| compound | case | theory | remark | result |
|---|---|---|---|---|
| MoCl4/Si3H8 thermal ALD process for MoSi2 on Si-terminated hexagonal MoSi2(10-11) | doses: 10 Pa for 2 s then 100 Pa for 10 s, with 5 s purges | a mean-field microkinetic model on r²SCAN+rVV10//rev-vdW-DF2 (worse than guessing on published processes) | this model missed its lab check; some by-products' volatility is assumed; saturation is unsure, as dense layers rebuild the surface; self-limited growth | net Mo growth per cycle (200 °C) 0.92 atoms/nm²; net Si growth per cycle (200 °C) 1.4 atoms/nm²; net Mo growth per cycle (300 °C) 5.2 atoms/nm²; net Si growth per cycle (300 °C) 10 atoms/nm² |
| thermal ALD of Mo on Mo(110) from MoCl5, then CH3CH2I, then H2 | doses: 10 Pa for 2 s then 100 Pa for 10 s then 100 Pa for 10 s, with 5 s purges | a mean-field microkinetic model on RPBE//rev-vdW-DF2 (worse than guessing on published processes) | this model missed its lab check; no growth of Mo; that may be false, as this functional puts deposition too far uphill | net Mo growth per cycle (300 °C) 0.015 atoms/nm² |